First-principles data

RPBE run on trigonal Sc3Ga2Al3N8 (P3m1, #156), in the unit cell of In3Ga2Al3N8 finished: calculated minimum direct band gap = 2.388 eV